DFT results

## Si self-diffusion along the Σ11 (113)[1-10] symmetric tilt grain boundary in diamond-cubic Si, charge 0
r2SCAN results
remark: not checked against measurements; not relaxed in its magnetic state
change in diffusion activation energy from bulk to boundary (direction of lowest activation energy): -1.45 eV

## O diffusion along the Σ11 (332)[1-10] symmetric tilt grain boundary in bcc Mo
RPBE results
remark: the same calculation in r2SCAN missed its lab check; the path in the bulk is nearly flat, and its top is unsure
change in diffusion activation energy from bulk to boundary (direction of lowest activation energy): 1.08 eV
segregation-corrected activation energy difference, Qgb + E_seg − Q_bulk (easiest direction): -1.29 eV

## Al diffusion along the coincidence interface of Ru(0001) with Si-terminated 3C-SiC(111), matched at 4:3 surface cells, rotated by 30°, SiC strained by 1.4% and 1.4%
RPBE results
remark: the same calculation in r2SCAN missed its lab check; an idealized interface; metastable, as the host can rebuild around the defect
change in diffusion activation energy from bulk to boundary (direction of lowest activation energy): -0.89 eV
segregation-corrected activation energy difference, Qgb + E_seg − Q_bulk (easiest direction): -1.46 eV

## Mn diffusion along the Σ11 (332)[1-10] symmetric tilt grain boundary in fcc Cu
r2SCAN results
remark: this method missed its lab check; may depend on the cell's width
change in diffusion activation energy from bulk to boundary (direction of lowest activation energy): -0.70 eV
segregation-corrected activation energy difference, Qgb + E_seg − Q_bulk (easiest direction): -0.94 eV

## Si interface diffusion at the Cu(111) ∥ β-Si3N4(0001) CSL interface, matched at 9:1 surface cells, rotated by 0°, Si3N4 strained by -0.3% and -0.3%
r2SCAN results
remark: this method missed its lab check; an idealized interface; may depend on the cell's width
change in diffusion activation energy from bulk to boundary (direction of lowest activation energy): 0.02 eV
segregation-corrected activation energy difference, Qgb + E_seg − Q_bulk (easiest direction): -0.26 eV

## tin diffusion along the CSL heterointerface of Rh(111) and O-terminated low-quartz SiO2(0001), matched at 13:4 surface cells, rotated by 13.9°, SiO2 strained by -1.5% and -1.5%
RPBE results
remark: the same calculation in r2SCAN missed its lab check; an idealized interface; metastable, as the host can rebuild around the defect; may depend on the cell's width
change in diffusion activation energy from bulk to boundary (direction of lowest activation energy): -0.82 eV
segregation-corrected activation energy difference, Qgb + E_seg − Q_bulk (easiest direction): -1.71 eV

## intergranular diffusion of Ar along the Σ5 (210)[001] symmetrical tilt boundary in fcc Rh
RPBE results
remark: the same calculation in r2SCAN missed its lab check; may depend on the cell's width
change in diffusion activation energy from bulk to boundary (direction of lowest activation energy): -0.51 eV
segregation-corrected activation energy difference, Qgb + E_seg − Q_bulk (easiest direction): -2.83 eV